Simulation summary

According to r²SCAN, Na2ZrS3 (C2/m) has a splitting of the top two valence bands of 0.00 eV. At the r²SCAN level, CaLa6Zn5 (Cmmm) shows an E_form of -0.2 eV atom⁻¹. According to HSE06, U2RaK2O7 (I4/mmm) has a maximum magnitude of the atomic-sphere moment μ(U) of 0.82 μB. According to r²SCAN, TaCuO3F (P-1) has a net spin moment of 0.0 μB per atom. According to r²SCAN, the 119Sn Mössbauer parameters of SnNi4Sr2As3 (P-4m2) has a chemical isomer shift of tin relative to SnO2 or CaSnO3 of 1.96 mm/s, an electric quadrupole splitting at the tin nucleus of 1.87 mm/s, a Sn-site Vzz of -22.5 ×10²¹ V/m² and an asymmetry parameter of the electric field gradient at Sn of 0.00. At the r²SCAN level, Ti6Nb2Bi (P21/m) shows a cell volume per atom of 18 Å^3/atom. According to r²SCAN, Al2MnTi (Cmcm) has a net spin moment of 0.7 μB per atom. According to r2SCAN+U, ThMn4Cu3O12 (Im-3) has a net spin moment of 0.6 μB per atom. Experiment gives ThMn4Cu3O12 (Im-3) a saturation moment per atom of 0.645 μB (distorted perovskite, NaMn7O12 type, 4.2 K, magnetisation isotherms). At the r2SCAN+U+rVV10 level, CoMg2I6 (P-31m) shows a net spin moment of 0.0 μB per atom. At the r²SCAN level, InAu4Ag3 (I4/mmm) shows an absorptive part ε2 of the interband dielectric function averaged from 800 to 2500 nm of 37. At the r2SCAN+rVV10 level, C20H12Cl4N2O2 (P-1) shows an average electron effective mass of 2.50 mₑ. At the r²SCAN level, Ga5CoZr (P4/mmm) (remark: metallic, and in good metals electrons carry most of the heat) shows an electronic part of the thermal conductivity at 300 K derived from the electrical resistivity via the W–F law of 43 W m⁻¹ K⁻¹, a bulk/shear modulus ratio of 1.87, a longitudinal speed of sound of 5.24 km s⁻¹, a speed of sound (transverse waves) of 2.93 km s⁻¹, an average sound speed v_avg of 3.26 km s⁻¹, a Debye temperature θD of 386 K and a minimum lattice thermal conductivity κ_min of 0.98 W m⁻¹ K⁻¹. At the r²SCAN level, Sc2Mg2Hf3 (Cmmm) shows an E_form of 0.1 eV atom⁻¹. At the r²SCAN level, AgVF6 (P42/mcm) shows an electron DOS mass mde of 23 mₑ, a Nc at 300 K of 2.8e+21 cm⁻³, an energy difference between the first and second conduction bands of 0.00 eV, an effective mass (holes) of 3.9 mₑ, a density-of-states mass md* for holes of 4.1 mₑ and a valence-band effective DOS at 300 K of 2e+20 cm⁻³. At the r²SCAN level, Ti3N2 (P-3m1) shows an unscreened Drude plasma frequency ħω_p of 3.56 eV, a first (lowest) plasmon energy of 14.30 eV, a −ε′/ε″ (633 nm) of 0.19, a solar absorptance of an opaque sample of 39 %, a T_lum (film thickness 10 nm) of 22 % and a spectral width of the hyperbolic regime of 0.00 eV. According to r²SCAN, AlTa2Ti (P4/mmm) has an interband imaginary permittivity ε″ at 0.5 eV of 49, an interband imaginary permittivity ε″ at 0.75 eV of 52, an interband imaginary permittivity ε″ at 1 eV of 45, an interband imaginary permittivity ε″ at 1.25 eV of 33, an interband imaginary permittivity ε″ at 1.5 eV of 31 and an interband imaginary permittivity ε″ at 2 eV of 27. At the r²SCAN level, Sc3RuAl3Sn2 (P-62m) shows a reflectance at a wavelength of 450 nm of 53 %, a reflectance at a wavelength of 550 nm of 45 %, a reflectance at a wavelength of 633 nm of 45 % and a reflectance at a wavelength of 650 nm of 47 %. According to r²SCAN, Zn4ZrTiO8 (C2/m) has an effective electron mass in the b direction of 0.85 mₑ, an effective electron mass at 8° to the [10−1] direction of 1.2 mₑ and an effective electron mass at 27° to the [101] direction of 1.9 mₑ. According to r2SCAN+rVV10, SnCu2Te3 (Cc) has a Sn-site Vzz of -7.95 ×10²¹ V/m² and an asymmetry parameter of the electric field gradient at Sn of 0.76. At the r2SCAN shifted to the HSE06 gap level, Li2Tl2NpS4 (C2/m) shows a calculated onset energy in excess of the band gap Eg of 0.59 eV, an E_onset (direct absorption, α = 10/μm) of 3.38 eV, an α at 589 nm (direct transitions only) of 0.00 per μm and an ideal solar conversion efficiency of a 0.5 micron thick PV cell without phonon-assisted absorption of 8.8 %. According to r²SCAN, Cs2Mg(H2P2O7)2·2H2O (P-1) has an average electron effective mass of 0.51 mₑ. According to r²SCAN, Al4CoMg (Pmma) has a Co 3d partial density of states at the Fermi level per eV per Co atom of 0.42 and an Al 3p partial density of states at the Fermi level per eV per Al atom of 0.18. According to r²SCAN, PuSbO6H2 (P-1) has a net spin moment of 0.3 μB per atom. According to r²SCAN, AlP (P4_2/mnm) has a cell volume per atom of 22 Å^3/atom. According to r²SCAN, CuNiCo (P4/nmm) has a spontaneous magnetization of 0.85 T and a DOS spin polarization at EF of -54 %. At the r2SCAN+rVV10 level, MoTaSe2S2 (P-6m2) shows an interband imaginary permittivity ε″ at 3 eV of 11 and an interband imaginary permittivity ε″ at 5 eV of 12. According to GW (G0W0 from r2SCAN), KSrBe2B2O6F (P6_3/m) has a calculated minimum direct band gap of 8.47 eV, a QP weight at the VBM of 0.81, a quasi-particle pole strength at the conduction band bottom of 0.88, a calculated fundamental gap including spin–orbit effects of 8.26 eV and a calculated minimum direct band gap with spin-orbit coupling of 8.47 eV. At the r²SCAN level, CaGeO3 wollastonite shows a mh at 6° to [001] of 5.8 mₑ and a hole mass 11° off the (010) normal of 18 mₑ. According to r²SCAN, MnF3 (Pm-3m) has a Curie temp. of 679 K, a mean-field estimate of the ordering temperature of 923 K, a Curie–Weiss θ of 923 K and an energy span of the magnon dispersion of 232 meV. When MnF3 (C2/c) is measured, the Curie-Weiss temperature is 8 K. At the HSE06 level, NpPdCl6 (C2/m) shows a calculated minimum direct band gap of 2.57 eV. According to r2SCAN+rVV10, C4H6AgN3O3S (P-1) has an average net Bader charge per Ag atom of 0.67 e, an average net Bader charge per C atom of 0.21 e, an average net Bader charge per O atom of -0.58 e, an average net Bader charge per N atom of -0.24 e, an average net Bader charge per H atom of 0.09 e and an average net Bader charge per S atom of 0.35 e. At the r2SCAN+rVV10 shifted to the HSE06 gap level, InTl2Br3 (R-3c) shows a static refractive index n(0) of 2.29, an optical permittivity ε_opt of 5.25, a 589 nm refractive index of 2.49, a long-wavelength birefringence of 0.146, a double refraction for 589 nm light of 0.200 and an E_onset (direct absorption, α = 1/μm) of 2.01 eV.